CoZrP2 (P4/nmm) by SevenNet-0 (machine-learned potential) → V/N 14.5 Å³ per atom